HSE06 ΔSCF on r2SCAN+rVV10 geometries predicts that a Cl atom (bonded to 2 La of the surface) of reacted SiH2Cl2 (split into ClH2Si (on La and O) and Cl (on La)) on bare (0001)-oriented slab of hexagonal La₂O₃ (θ = 0.83 nm⁻²) (remark: not checked against measurements; other products may be lower; a little less sure, as it converged slowly) has a Cl 2p3/2 BE shift (reference: Cl attached to Si in SiH₂Cl₂ vapor) of -4.00 eV. B3LYP-D4/C-PCM gives the fourth transition state in the aqueous cleavage of the Si-N bond of Si(SiH3)2(NH2)-NHSiH3 (a cluster model of silicon-rich nitride) by OH⁻ (3 further explicit waters, etchant at 1 mol/L, associative path; at this point: H transfer) a r(Si–N_leaving) of 1.934 Å and an absolute value of the imaginary frequency of 952 cm^-1. r2SCAN molecular dynamics predicts that one impact of a neutral 25 eV F atom on clean monoclinic HfO₂(1̄11) surface (at normal incidence, lateral offsets 0.80 Å from O (1.2 Å down from the top) and 1.59 Å from Hf (1.2 Å down from the top), surface at 0 K) (remark: one trajectory, not a mean) has a maximum depth d_max of F below the topmost host atom (negative above it) of 2.93 Å, a projectile–Hf distance of closest approach of 1.58 Å, a projectile–O distance of closest approach of 1.24 Å, a max. recoil energy (target O atoms) of 10.87 eV and a max. recoil energy (target Hf atoms) of 1.23 eV. optB88-vdW//rev-vdW-DF2 gives the reaction Ni(iPr-dad)2* → Ni(CH3CH(CH3)NCHCHNC(CH3)CH3)(iPr-dad)* + H* on Al/Ni-terminated NiAl(110) precovered with 8.5 H per nm² (1.64 nm² cell, iPr-dad: 1,4-diisopropyl-1,4-diazabutadiene) (remark: the same calculation in rev-vdW-DF2 missed its lab check on clean surfaces' barriers) an activation energy (E_a) relative to the adsorbed reactant state of 0.84 eV and an E_TS(covered) − E_TS(clean), both relative to the gas phase of 0.30 eV. ωB97M-V//ωB97X-D3(BJ) predicts that the gas-phase oxidative addition Mo(C6H6)(CO)2 + SiH2Cl2 → MoH(SiHCl2)(C6H6)(CO)2 (remark: this method missed its lab check on transition metals' reaction enthalpies; the bond is only partly broken in the product) has a Δ_rH(298 K) of -169.5 kJ/mol, a Δ_rG(100 °C, 1 bar) of -100.7 kJ/mol, a Δ_rG(200 °C, 1 bar) of -81.7 kJ/mol, a Δ_rG(300 °C, 1 bar) of -62.7 kJ/mol and a Δ_rG(400 °C, 1 bar) of -43.9 kJ/mol. r2SCAN+rVV10//rev-vdW-DF2 predicts that the surface step Co(CO)₃(NO)(ads) → Co(CO)₂(NO)(ads) + CO(ads) on Al/Co-terminated CoAl(110) with a preadsorbed CO coverage of 4.4 nm⁻² (simulation cell of 0.91 nm² in the surface plane) (remark: the same calculation in rev-vdW-DF2 missed its lab check on clean surfaces' barriers; no saddle was found on the path; the slab's lower magnetic state isn't used) has a barrier along the proposed path, relative to the adsorbed reactant of 0.05 eV, a peak energy of the proposed reaction pathway with respect to the gaseous reactant of -3.13 eV and a ΔE_max of the proposed path (covered − clean surface, gas-phase reference) of -0.01 eV. rev-vdW-DF2 predicts that the band of the symmetric Si-Cl stretch of Cl bonded to Si (mixed with the Ge-Si stretch of Si bonded to three Cl and Ge; one mode per cell) at the reacting site after the step SiCl2(g) + Cl* → SiCl3* (at a surface Ge atom next to Si) on Si(001)-(2×1):Cl surface (lateral cell size 2.4 nm²) (remark: the product may have lower forms) has an average bond length for the stretching mode of 2.053 Å. PBEsol on r2SCAN geometries predicts that vacancy-assisted Ir migration in orthorhombic rhodium silicide (RhSi) [Pnma, No. 62] (Rh-site species + V_Rh pair, cell setting with b < a < c) (remark: not checked against measurements; activation energies built on it missed their lab check) has a migration energy along [100] of 3.00 eV, an upper estimate of the hopping barrier for two-dimensional migration within the (001) plane of 3.30 eV, an E_m (3D), upper bound of 3.76 eV and a maximum saddle-point energy of the dopant-moving jumps, with the lowest dopant–vacancy pair as zero of 3.00 eV. DD-RSH-CAM predicts that the Pd_Al defect in tetragonal ordered AlSb₀.₅As₀.₅ [P4̄m2, No. 115] (alloy with an ordered atomic arrangement) (remark: spin-orbit coupling matters here, and is left out; less sure for a partly filled d or f shell) has a transition level ε(+/0) measured from the VBM of 0.29 eV, a transition level ε(+/0) measured down from the CBM of 1.13 eV, a transition level ε(0/-) measured from the VBM of 0.78 eV and a transition level ε(0/-) measured down from the CBM of 0.64 eV. rev-vdW-DF2 gives Ru(acac)3 adsorbed on Ru(10-15) precovered with 5.9 NH per nm² (1.69 nm² cell, acac: acetylacetonate) (remark: the layer rearranges into a higher form than its reference, and a lower one may exist; the search may have missed a lower arrangement of the layer) a net Bader charge of the adsorbate of -1.49 e, a change in work function due to adsorption of -0.66 eV and a highest harmonic vibrational frequency of the adsorbate of 3103 cm^-1. r2SCAN meta-GGA predicts that one C atom captured by the Ti monovacancy in hexagonal pentatitanium trisilicide (Ti₅Si₃) [P6₃/mcm, No. 193] (minimum-energy V_Ti site, C neighbors: 5 Ti) (remark: not checked against measurements; includes the vacancy's move to another kind of site; a site further from the vacancy may bind it more) has a ZPE-uncorrected E_bind(C_i–vacancy) with attraction taken as positive of -1.48 eV and an E_bind(C_i–vacancy) incl. ZPE (attraction positive) of -1.48 eV. PBEsol on HSE06 geometries gives the Mn_Ga–Zn_Ga pair in gallium nitride (GaN) (charge -1, spin 2, about Cs symmetry, nucleus: Ga with 4 N at 1.92 to 1.95 Å, 3.2 Å from the atom with the most spin, mean of 2 alike) (remark: the isotropic part lacks core polarization) a ⁶⁹Ga isotropic hyperfine coupling of 16.9 MHz and a ⁶⁹Ga anisotropic hyperfine parameter b (A∥ = a + 2b) of 0.98 MHz. r2SCAN + T-matrix and Boltzmann transport predicts that the Li_Si defect in β-silicon carbide (charge state -1, 2 unpaired electrons, free-carrier scattering neglected, defect concentration 1 × 10²⁰ cm⁻³) (remark: this method missed its lab check on dopants that give free carriers; the defect's scattering is probably a little low; leaves out scattering by the defect's spin or reorientation; may not be converged in the phonon mesh; rough, as its electronic state depends on the k-points) has a lattice thermal conductivity κ_L at 200 K of 354 W/(m K), a lattice thermal conductivity κ_L at 400 K of 189 W/(m K) and a lattice thermal conductivity κ_L at 600 K of 133 W/(m K). rev-vdW-DF2 gives hydrogenation of the surface acac ligand to Hacac* by CH₃CH₂OH*, leaving CH₃CH₂O*, on Cu(111) (Hacac: acetylacetone (enol), acac: acetylacetonate) (remark: this method missed its lab check; a lower minimum lies just before the saddle) a reaction barrier referenced to the separately adsorbed reactants of 0.06 eV. r2SCAN meta-GGA gives the substitutional-interstitial Ti-N pair (Ti on the Al site) in cubic ruthenium aluminide (RuAl) [Pm3̄m, No. 221] (CsCl-type structure, 108-site supercell, separation 3.41 Å, 2 shared host neighbours, N with 2 Al and 4 Ru neighbours) a change in total relaxation volume on association of the two defects of 0.0 Å³, a maximum displacement d_max of the host atoms of 0.34 Å, a QTAIM atomic charge q(Ti) of 1.46 e, a nearest Ti–Ru separation of 2.57 Å, a displacement of Ti from the ideal lattice site of 0.06 Å and a QTAIM atomic charge q(N) of -1.69 e. PBEsol on r2SCAN geometries gives interstitial Cr diffusion in orthorhombic dinickel silicide (Ni₂Si) [Pnma, No. 62] (c > a > b) a local magnetic moment on Cr in the transition state of 0.96 Bohr magnetons.